Formula, Space group, System, Theory, Remark, Result, expt.
B2 MgAg, Pm-3m, -, GGA-PBEsol, -, density of states within about 0.2 eV of the Fermi energy 0.286 states/eV per atom; mean carrier speed at the Fermi energy 12.86 10⁵ m/s; G_VRH 30.58 GPa; E_VRH 80.44 GPa; stiffness matrix element C11 88.65 GPa; stiffness matrix element C12 64.39 GPa, "C11 = 84 GPa (B2, single crystal, 298 K), C12 = 57.65 GPa (beta', single crystal, 200 K)"
ZrHfO4, Cmmm, -, MACE-MPA-0 (machine-learned potential), -, volume 13.0 Å³/atom, -
PbSiGe2, P-4m2, ε_biax = +0.5% in the (001) plane, r²SCAN, -, volume 26.1 Å³/atom, -
monoclinic NaOH, -, +3% strain applied along the [010] axis, GGA-PBEsol, without LO-TO splitting, highest Γ-point phonon frequency 3760 cm-1, -
LuGaO3, R3c, -, DFT-LDA, -, ΔEf -3.05 eV per atom, -
Pd2GeSi, Pmn21, -0.75% strain applied along the [001] axis, GGA-PBE, -, density of states within about 0.2 eV of the Fermi energy 0.263 states/eV per atom; E_strained − E_unstrained 0.343 meV atom⁻¹; uniaxial stress σ (positive in tension) -0.802 GPa, -
Ga2AlSb3, Imm2, +2% strain applied along the [100] axis, WC, doubtful: the gap is so narrow that the bands may be crossed or inverted, calculated minimum direct band gap 0.051 eV, -
Al4NPAs2, R3m, -, B3LYP, -, calculated minimum direct band gap 0.858 eV, -